First-principles data

HSE03 run on MnSiN2 (Pna21) finished: net magnetic moment = 0.00 μB per atom
PBEsol run on Ni2PdFe2Mn (Cm, no. 8), (001) biaxial strain, ε = -1.2% finished: net magnetic moment = 1.69 μB per atom